DFT results

Calculations on Cl at the Σ7 (21-30)[0001] symmetric tilt grain boundary in hcp Ru (substituting on the most open Ru site, one solute atom per 0.61 nm²) with DFT-r2SCAN (remark: this method missed its lab check) yield a segregation energy ΔE_seg from a bulk Ru substitutional site (negative if bound) of -2.07 eV.

Calculations on gaseous Hnacnac (name: N,N'-dimethyl-2,4-pentanediimine (enamine)) with binary-encounter-Bethe (BEB) theory on Hartree-Fock orbitals with an ωB97M-V threshold (remark: not checked against measurements) yield an electron collisional ionisation rate coefficient in a Maxwellian plasma with kT_e = 2 eV of 1e-15 m³/s, an electron collisional ionisation rate coefficient in a Maxwellian plasma with kT_e = 3 eV of 5.8e-15 m³/s, an electron collisional ionisation rate coefficient in a Maxwellian plasma with kT_e = 5 eV of 3.1e-14 m³/s and an electron collisional ionisation rate coefficient in a Maxwellian plasma with kT_e = 10 eV of 1.5e-13 m³/s.

With harmonic transition-state theory on rev-vdW-DF2, we obtain for the reaction Sc(cyclo[CCHCHCHCH])* → Sc* + cyclo[CCHCHCHCH]* on Al/Sc-terminated Al3Sc(111) precovered with 13.8 Al per nm² (1.16 nm² cell) (remark: this method missed its lab check on clean surfaces' barriers; the surface itself rearranges; DFT didn't follow the whole path) a decadic logarithm of the forward rate coefficient in s⁻¹ at 200 °C of -12.3, a decadic logarithm of the forward rate coefficient in s⁻¹ at 300 °C of -7.9 and a decadic logarithm of the forward rate coefficient in s⁻¹ at 400 °C of -4.7.

Calculations on oxygen vacancy near the a-Al2O3/a-InGa3Zn2O8 interface (at a depth of 4.0 Å in amorphous InGa3Zn2O8 from interface 1, with 2 Ga and 1 In nearest neighbors) with HISS (remark: one site in one model; shallow levels aren't counted; a nearby site is lower; a lower state of another sort isn't counted; a lower structure may be missing) yield an energetically favored charge state with the Fermi level at the top of the valence band of amorphous InGa3Zn2O8 of 2 e and a charge state of lowest formation energy at the conduction band minimum of amorphous InGa3Zn2O8 of 0.00 e.

With HSE06 ΔSCF on r2SCAN geometries, we obtain for an O atom (neighbours Ga at 1.90 Å (which has 6 O), Zn at 1.96 Å (5 O), In at 2.02 Å (5 O); 3.18 Å from the defect) at an O vacancy (charge +2; the missing O was bonded to 3 In and 1 Zn; nearest metals In at 2.4 Å, In at 2.6 Å, Zn at 2.6 Å, In at 2.7 Å and In at 3.3 Å) in amorphous oxide with a metal composition of In:Ga:Zn = 4:1:1 (remark: not checked against measurements; a learned potential made the glass; without the cell's charged background, about 0.2 eV higher per unit of positive charge) an O 1s core-level binding energy shift relative to the O average in the defect-free film of -0.29 eV.

With DFT-r2SCAN, we obtain for a Ga atom (bonded to 4 O and 1 H; to 4 O without the defect; 1.75 Å from the defect) at an O vacancy holding two H (charge 0; as two H on metals; the missing O was bonded to 2 Ga and 1 Zn; nearest metals Ga at 1.9 Å, Zn at 2.1 Å, Ga at 2.5 Å, Ga at 3.1 Å and Zn at 3.4 Å) in amorphous form of InGaZnO4 (remark: not checked against measurements; a learned potential made the glass; with the core hole its sign may differ) an initial-state contribution to the Ga 1s binding energy shift from the average over Ga atoms in the defect-free film of 0.23 eV and a Ga 1s binding energy shift in the initial-state approximation, relative to the same atom without the defect of 0.34 eV.

Calculations on RhCp(CO)2 adsorbed on Rh(111) precovered with 1.9 (Cp) per nm² (surface cell area 1.57 nm²) with rev-vdW-DF2 (remark: this method missed its lab check on clean surfaces) yield an adsorption energy E_ads (negative = bound) of -3.16 eV.

With DFT-r2SCAN, we obtain for a Hf atom (bonded to 7 O at 2.02 to 2.32 Å; 3.1 Å from the defect's centre; 3.1 Å into the amorphous HfO2 from the electrode's outer plane) at Al on N's site (0.7 Å outside the electrode's outer plane) in a stack of amorphous HfO2 between TiN(001) electrodes with 5.2 more O per nm² (remark: one small model of the interface; the stack has a lower, rebuilt form; includes a wider rearrangement of the stack; atoms move off their sites) a ground-state Bader charge of Hf of 2.72 e and an electron accumulation on the atom upon its core ionization, counted over bands within approx. 1 eV of the Fermi level of 0.29.